Computed values

Formula  System  Functional  Remark  Segregation energy to the free surface, referenced to a substitutional solute in bulk Ru, most favourable site on either fracture surface (negative favours segregation) [eV]
Mo atom at the [1-100]-axis symmetric tilt grain boundary on the (11-21) plane of hcp Ru  one solute per 0.84 nm² of boundary area  r²SCAN  not checked against measurements; the host has moments that may be an artifact  -0.29